{"compound": "Sm₄O₄BrCl₃", "space_group": "P4mm, no. 99", "method": "GGA-PBE", "remark": "4f levels left out", "computed E_gap [eV]": 4.85}
{"compound": "Cs12Ag6F19", "space_group": "P21/m", "method": "r²SCAN", "formation energy [eV/atom]": -2.27}